## Li3CuFe2O6 in C2/m, monoclinic
r²SCAN+U results
number of 3d electrons per copper atom in filled states: 9.0
centroid of the occupied Cu 3d PDOS (E_VBM = 0): -4.96 eV
number of 3d electrons per iron atom in filled states: 5.7
centroid of the occupied Fe 3d PDOS (E_VBM = 0): -5.77 eV
number of 2p electrons per oxygen atom in filled states: 5.2
centroid of the occupied O 2p PDOS (E_VBM = 0): -2.86 eV

## Ra2MnZn2As2O2 in I4/mmm
r²SCAN results
net magnetic moment μ: 0.0 μB per atom

## Nb2Pd8Pt in C2/m, monoclinic
r²SCAN results
absorption cross section per unit volume of a small sphere in water from 400 to 700 nm: 8.6 μm²/μm³
absorption cross section per unit volume of a small sphere in water from 700 to 1350 nm: 3.2 μm²/μm³

## Zr5Ru4Pt in P4/mmm, tetragonal
r²SCAN results
mean atomic volume: 18 A^3/atom

## Hf2Ta5Co6 in R-3m, rhombohedral
r²SCAN results
shortest Co–Co bond length: 2.42 angstrom
minimum Ta–Co interatomic distance: 2.52 angstrom
shortest Ta–Ta bond length: 2.70 angstrom
minimum Hf–Co interatomic distance: 2.79 angstrom

## Sr6AsP3 in P21/c, monoclinic
r²SCAN+rVV10 results
heat of formation: -1.2 eV per atom

## SrCa3Pb2 in Pmc21
r²SCAN results
average QTAIM atomic volume of Sr: 23.7 Å³
average QTAIM atomic volume of Ca: 17.6 Å³
average QTAIM atomic volume of Pb: 64.6 Å³

## TmN in Fm-3m
GW (G0W0 from r²SCAN) results
remark: 4f levels left out
calculated band gap Eg: 1.1 eV

## Sr6HoSc(BO3)6 in R-3, rhombohedral
r²SCAN results
splitting of the top two valence bands: 0.00 eV

## NaPrCr2O8 in I-4m2, tetragonal
r²SCAN results
splitting of the top two valence bands: 0.03 eV

## Ag2PbSnBr6 in R-3, rhombohedral
r²SCAN+rVV10 results
calculated band gap Eg: 2.3 eV

## SrSbSe3 in P212121, orthorhombic
r²SCAN+rVV10 shifted to the HSE06 gap results
static refractive index n(0): 3.47
ε∞: 12.0
real part of the complex refractive index at 589 nm: 4.47
optical birefringence (λ → ∞): 0.862
Δn at 589 nm: 2.124
photon energy at which the direct absorption coefficient reaches 1 μm⁻¹: 1.20 eV